1. β-BeO: PBEsol, quasi-harmonic to first order α<sub>L</sub> (directional mean, 300 K, PBEsol) 4.7 ppm/K, average α<sub>L</sub> (PBEsol, 300–1000 K) 7.9 ppm/K, mode-averaged Grüneisen parameter at 300 K calculated with the PBEsol functional 0.89 [observed: BeO (P63mc): linear thermal expansion coefficient = 9 10⁻⁶/K (mean value), Grüneisen parameter = 1.27]
2. rutile-type TaO<sub>2</sub>: r2SCAN+rVV10 magnetic moment 0.00 μ_B/atom